Calculated properties

HISS gives VMo3Ru4 (P-6m2) a magnetization M of 0.30 μ_B/atom.
PBEsol predicts that La1 P4 Sn3 (Pm-3m) (remark: doubtful: the cell and its end members may not have kept one structure) has a mixing enthalpy with respect to Fm-3m SnP and Fm-3m LaP of 115.9 meV per atom.
PBEsol predicts that cadmium diarsenide (I4_122) (biaxial ε∥ = -4.5%, (110) plane) (remark: without LO-TO splitting) has a highest Γ-point phonon frequency of 265 cm⁻¹.
r2SCAN gives Ag1 Au1 Se2 Sr2 Te4 Y2 (Amm2) a formation energy of -1.51 eV/atom.
SevenNet-l3i5 (machine-learned potential) predicts that AgCuIn2S4 (I-42m) has a bulk elastic modulus of 58 GPa.
r2SCAN+D3(BJ) gives Ge1 Mg2 O6 Sn1 (C2/m) a total (electronic + ionic) dielectric constant of 17.2.
r2SCAN gives As8 Ca3 Ga4 Sr3 (C2) a formation energy of -1.04 eV/atom.
r2SCAN predicts that IrPt (R-3m) (remark: without LO-TO splitting) has a highest Γ-point phonon frequency of 203 cm⁻¹.